With DFT (LDA), we obtain for ordered Cd0.5Zn0.5S(100) surface (#115) (13.8 Å film) a theoretical electronic band gap of 1.7 eV.
Calculations on the neutral Li vacancy (VLi) (6-fold site) in Li2CuRhO4 (#10) (32-atom cell) with DFT-HSE06 yield a total magnetization of the cell of 4.999 μB and a largest local spin magnetic moment μ_spin of 0.681 μB.
With DFT-HSE06, we obtain for SnBiSe3(010) surface (#11) (6.0 Å film) a mean density of states in a window of roughly ±0.2 eV centred on E_F of 0.309 states/eV per atom.
Calculations on a neutral P vacancy (site 3 of 4) in In7P4Sb3 (P1) (28-atom cell, from the pure elements) with DFT-r2SCAN yield a formation enthalpy of 2.5 eV.
With DFT-r2SCAN, we obtain for Nb substituting for Sn in alpha-Sn (Fd-3m) (3.12% Nb) a cell length a of 6.559 angstrom, a mean distance between the dopant and its 4 nearest neighbours of 2.760 angstrom and a relative change in volume per atom of -0.341 %.
Calculations on Mg2Sn3GeO6 (#8) with DFT-r2SCAN (remark: doubtful: the cell and its end members may not have kept one structure) yield a MgSn2O3–MgGe2O3 mixing energy (C2/m endmembers as reference) of -1.961 meV/atom.
Calculations on the neutral Y vacancy (VY) (12-fold site) in Y3Ru3Zn8 (#12) (28-atom cell, from the pure elements) with r²SCAN+D3(BJ) yield a formation enthalpy of 3.4 eV.
Calculations on Hf4ZnAlN2(11-20) surface (#187) (4.8 Å film) with PET-OMat-S (machine-learned potential) yield a γ_surf of 1.9 J m-2.